Compound  Symmetry  Theory  Result
Rb₂WBr₆  Fm-3m, No. 225  rev-vdW-DF2  DOS within ~0.2 eV of E$_{F}$ 1.102 states/eV per atom
MgZn2Se3  P3m1  GGA-PBEsol  average volume per atom 23.6 Å³/atom